Calculated properties

Within HSE, PbAuF5 (P-1) (remark: doubtful) is found to have a me* of 0.84 m_e.